formula & system & method & remark & result \\
\hline
the aqueous cleavage of the Si-C bond of Si(OH)F2-CH3 (a cluster model of a low-k organosilicate) by water & 3 further explicit waters, in pure water, an alternative to the lowest path found, associative path & ωB97M-V/C-PCM//B3LYP-D4 & this method missed its lab check & Gibbs energy of activation at 25 °C taken as the largest increase from the reactants or any preceding minimum 173.1 kJ/mol \\
amorphous In-Ga-Zn oxide (In:Ga:Zn = 4:2:3) & O atom (neighbours Zn at 1.93 Å (which has 4 O), Zn at 2.02 Å (4 O), In at 2.06 Å (5 O)), defect-free, quenched sample 1, 1 eV broadening, energy scale calibrated to ZnO's measured peak & r2SCAN with a full core hole & such values missed their lab check; a learned potential made the glass & oxygen K-edge XAS onset (0.25 Mb cross-section threshold) 531.11 eV; spectral centroid E$_c$ of the oxygen K-edge absorption in the range 528 to 548 eV 538.44 eV; O K-edge XAS peak position (1st of 3 peaks) 534.3 eV; O K-edge photoabsorption peak location (no. 2 of 3) 541.1 eV; O K-edge absorption peak energy (3rd of 3 peaks) 546.5 eV \\
bare α-Al2O3(0001) & reaction Al(Me2amd)3* + 3 H* (on O) → Al vacancy holding 3 H + Al(Me2amd)3(g) (Me2amd = N,N'-dimethylacetamidinate) at a top Al atom (originally bonded to 3 O), 1.37 nm² cell & HSE06-D3(BJ)//r2SCAN+rVV10 & not checked against measurements; a state may be metastable & desorption energy (E$_{des}$) of the etch product 4.53 eV \\
α-cristobalite SiO$_2$(101) with a single-silanol density of 4.9 nm⁻² & band of the O-H stretch of weakly hydrogen-bonded OH bonded to Si (the lower in wavenumber of 2 such; one mode per cell) at the reacting site after the step O-H* + HfBr4 → O-HfBr3* + HBr, 1.6 nm² surface cell & r2SCAN+rVV10 & such values missed their lab check in r2SCAN+rVV10; the product may have lower forms & harmonic vibrational frequency 3628 cm⁻¹; harmonic frequency ω of the deuterated analog (D for H) 2643 cm⁻¹ \\